DFT results

Task: estimate the HSE result for CsTl2NbSe4 in I-42m.
Answer: calculated band gap 3.00 eV

Q: What does r²SCAN give for the neutral Vac_Ni defect (4-fold site) in La2Ni3Zn5 in P-4m2 (30-atom supercell, referenced to the pure elements)?
A: The formation energy is 0.78 eV.

Q: What does EAM (force field) give for Ti5MoCu2 in I4/mmm?
A: The elastic constant C44 is 77.74 GPa, the Poisson's ratio (Hill average) is 0.332, the longitudinal speed of sound in a polycrystal is 5.462 km/s, the transverse speed of sound in a polycrystal is 2.742 km/s and the elastic Debye temperature is 362.9 K.

Q: What does r²SCAN give for BaLa2O2 in I4/mmm?
A: The lattice constant a is 4.185 Å, the lattice constant c is 19.83 Å, the density is 4.276 g/cm³, the mean distance to the nearest neighbour is 2.744 Å and the shortest distance between two atoms is 2.384 Å.

Q: What does PET-OMat-S (machine-learned potential) give for the neutral Vac_Si defect (site 2 of 3) in Zr2Pt3PdSi4 in P-4m2 (40-atom supercell, referenced to the pure elements)?
A: The formation energy is 1.35 eV.

Q: What does GGA-PBEsol give for a (101)-oriented slab of ZrRh5Al4 (approximately 9 Å thick, indexed in the ordered unit cell, with Mg on the outermost Al sites)?
A: The mean distance to the nearest neighbour is 2.526 Å, the height between the outermost atoms is 8.518 Å and the distance from a replaced site to the nearest atom of the rest of the film is 2.613 Å.

Q: What does r²SCAN give for ordered HgSe0.75S0.25 in Cm?
A: The volume is 28.7 Å³/atom.

Q: What does optPBE-vdW give for NiO2 in P63mc?
A: The volume is 10.3 Å³/atom.

Q: What does r²SCAN give for a (110)-oriented surface of D03-type V3Al (d_slab = 8.5 Å)?
A: The density of states within about 0.2 eV of the Fermi level is 0.877 states/eV per atom.

Q: What does HSE give for a (010)-oriented surface of ordered Cd0.5Zn0.5O in Pna21 (d_slab = 13.7 Å)?
A: The surface energy is 0.90 J/m2.

Q: What does MS-PBEl give for a (110)-oriented surface of WRh in P4/mmm (d_slab = 11.6 Å)?
A: The density of states within about 0.2 eV of the Fermi level is 0.765 states/eV per atom.

Q: What does LDA give for the neutral B_i defect in La8SnSb3Te4 in R-3m (32 atoms/cell)?
A: The density of states within about 0.4 eV of the Fermi level is 0.379 states/eV per atom.

Q: What does r²SCAN give for ScTiNi in P-62m?
A: The density of states within about 0.2 eV of the Fermi level is 0.620 states/eV per atom.

Q: What does r²SCAN give for Ti2Cr2Al7Ga5 in I-42m (remark: doubtful: it includes the strain energy of another functional's geometry)?
A: The energy of mixing from TiCrAl6 and TiCrGa6 in the P4/mmm structure is -21.14 meV/atom.

Q: What does PBEsol+DMFT give for HfNbSn in I4/mmm?
A: The largest lasting moment of a d shell in the paramagnet is 0.085 μB, the largest instantaneous moment of a d shell is 1.721 μB and the mass enhancement of the quasiparticles is 1.062.

Task: estimate the r²SCAN result for the neutral Mn_Mg defect (next to 1 Bi, 10 Mg and 1 Mn) in Mg14MnBi in P-6m2 (32 atoms/cell).
Answer: density of states within about 0.4 eV of the Fermi level 0.441 states/eV per atom, spin polarisation near the Fermi level -15.42 %, net spin moment of the cell 11.52 μB and largest spin moment on one atom 4.357 μB

Task: estimate the GGA-PBEsol result for the neutral Vac_Ti defect in BaPbTi2O6 in Amm2 (30-atom supercell, referenced to the pure elements).
Answer: formation energy 12.98 eV

Q: What does r²SCAN give for the S_N defect in Mn7PdN2 in P4/mmm (1 of 8 replaced) (remark: doubtful)?
A: The net spin moment of the cell is 103.2 μB.

Task: estimate the vdW-DF3-opt2 result for ScIr2In in Fm-3m (remark: doubtful: the average over energy may be far from the value at the Fermi level itself, and can even change the other way).
Answer: density of states within about 0.4 eV of the Fermi level 0.365 states/eV per atom

Q: What does GGA-PBEsol give for the neutral O_i defect in HfNbMnCo in F-43m (32 atoms/cell)?
A: The density of states within about 0.4 eV of the Fermi level is 0.746 states/eV per atom, the spin polarisation near the Fermi level is 18.79 %, the net spin moment of the cell is 7.891 μB and the largest spin moment on one atom is 0.900 μB.

Task: estimate the GGA-PBEsol result for potassium-site rubidium in pyrochlore KNbO3 (1 in every 8 substituted).
Answer: substitution energy 0.12 eV

Task: estimate the GGA-PBEsol result for the Zr_Sc defect (site 2 of 3) in Y2Sc3AlN6 in C2 (1 of 12 replaced).
Answer: substitution energy -0.29 eV

Q: What does r²SCAN give for a (010)-oriented surface of Y3Zn2Si4 in C2/m (d_slab = 8.1 Å)?
A: The calculated band gap is 0.00 eV.

Task: estimate the PET-OMat-S (machine-learned potential) result for GaAlBP3 in P1.
Answer: volume 17.5 Å³/atom